Simulation summary

intermetallic Ru2CuAl3 (Pmma), (100) surface, film 10.4 angstroms in thickness / MS1 / density of states within about 0.2 eV of the Fermi energy: 0.594 states/eV per atom
Mg2CdZn3S6 (Cm), neutral Cd-on-Mg antisite (site 2 of 2), 24-atom cell / hybrid DFT (HSE06) / theoretical maximum gap around the Fermi energy: 3.151 eV / theoretical HOMO-LUMO energy gap ΔE_HL: 3.151 eV
PbAt2 (R-3m) / hybrid DFT (HSE06) / theoretical smallest valence-to-conduction band gap at the same k-point: 2.108 eV
intermetallic Ru5Rh2Al7 (P2/m), point defect Zn_Al (site 3 of 4), sublattice concentration 1/14 / DFT (PBEsol) / density of states within about 0.4 eV of the Fermi energy: 0.650 states/eV per atom
H2InAsO5 (P-1), point defect Pb_In, sublattice concentration 1/4 / DFT (r2SCAN) / unit-cell parameter a: 5.581 Å / b-axis lattice constant: 5.755 Å / cell parameter along the c axis: 6.798 Å / mean dopant-site bond length (CN = 6): 2.318 Å / volumetric strain based on volume per atom: 3.175 %
calcium yttrium telluride (CaY2Te3) (P-3m1), (11-20) surface, film 8.7 angstroms in thickness / DFT (PBEsol) / density of states within about 0.2 eV of the Fermi energy: 0.586 states/eV per atom
magnesium vanadium oxide (MgVO3) (Cmcm), (010) surface, film 10.1 angstroms in thickness / DFT (PBEsol) / CBM depth below vacuum: 3.67 eV
Ti3S (Cmcm), Cl substituting for S, 1 in 6 / DFT (r2SCAN) / density of states within about 0.4 eV of the Fermi energy: 0.750 states/eV per atom
HfS3 (hafnium trisulfide) (P21/m), point defect Sn_S (site 3 of 3), sublattice concentration 1/24 / r2SCAN+D3(BJ) / unit-cell parameter a: 5.284 Å / b-axis lattice constant: 3.533 Å / cell parameter along the c axis: 8.898 Å / mean dopant-site bond length (CN = 4): 2.593 Å / volumetric strain based on volume per atom: 0.766 %
hafnium platinum sulfide (HfPt3S8) (C2/m), two-dimensional (2D) nanosheet, 1L nanosheet / rVV10 / ionization potential (IP): 6.38 eV
beryllium zinc sulfide (BeZnS2) (Pmn21), (100) surface, film 10.8 angstroms in thickness / hybrid DFT (HSE06) / CBM depth below vacuum: 2.78 eV
β-Sr2SiO4 (P21/c) / hybrid DFT (HSE06) / theoretical maximum gap around the Fermi energy: 6.326 eV / theoretical HOMO-LUMO energy gap ΔE_HL: 6.326 eV
iron indium carbide (Fe7InC2) (Fm-3m) / DFT (r2SCAN) / crystal density: 7.593 g/cm3 / average nearest-neighbor distance ⟨d_NN⟩: 2.095 Å / unit-cell parameter a: 7.738 Å / average distance from C to its 6 nearest neighbors: 1.935 Å
Pt3GeBi5, (10-10) film, about 11 Å thick (on the ordered crystal's own axes), with Sn for the outermost Bi / TASK / work function: 4.13 eV
intermetallic CoCu2 (P2/m), (110) surface, film 8.5 angstroms in thickness / MEAM (force field) / specific surface energy: 1.54 J m⁻²
In5PAs3Sb (Imm2), (100) surface, film 8.7 angstroms in thickness / HSEsol / theoretical E_gap: 1.21 eV